Ga3AlN2As2 [Cm], (010) surface, 7.1 Å film by HISS+SOC -> calculated bandgap 1.8 eV
AuInSb [P3m1], (11$\bar{2}$0)-oriented surface, 12.2 Å thick by SOGGA (remark: doubtful: it includes the strain energy of another functional's geometry) -> E$_{surf}$ 0.7 J/m2
V$_{4}$AuC$_{2}$S [P$\bar{6}$m2] by vdW-DF-cx -> density of states within about 0.4 eV of the Fermi energy 0.655 states/eV per atom
ordered Sn$_{0.5}$Ge$_{0.5}$Se$_{0.375}$S$_{0.125}$Te$_{0.5}$ [Cm] by hybrid DFT (HSE06) -> calculated bandgap 0.8 eV
ordered InP$_{0.6}$As$_{0.2}$Sb$_{0.2}$ [Cm], neutral P vacancy (site 2 of 3), 30-atom simulation cell, with respect to the elemental phases by DFT (PBEsol) -> E$_{f}$ 2.2 eV
Pt$_{9}$CuZn$_{2}$ [P4/mmm], neutral Pt vacancy (site 1 of 4), 48-site supercell by DFT (r2SCAN) -> density of states within about 0.4 eV of the Fermi energy 0.740 states/eV per atom
InGaNSb [Pmn2$_{1}$], (1 0 0)-oriented surface, 7.6 Å thick by HISS (remark: doubtful: this k-mesh is coarse for a metal) -> E$_{vac}$ − E$_{VBM}$ 5.5 eV
Cs2MgI4 [I4/mmm], neutral Mg vacancy, 35-atom cell, from the pure elements by r2SCAN+rVV10 (remark: doubtful: it includes the strain energy of another functional's geometry) -> E$_{f}$ 5.1 eV